First-principles data

r²SCAN predicts that intermetallic CaCd [R$\bar{3}$m] has a N(E) within ~0.4 eV of E$_{F}$ of 0.579 states/eV per atom.
GGA-PBEsol predicts that cadmium zinc sulfide (CdZnS$_{2}$) [P$\bar{4}$m2] (fixed CdZnSe$_{2}$ cell) has a m$_{e}$* of 0.11 m₀.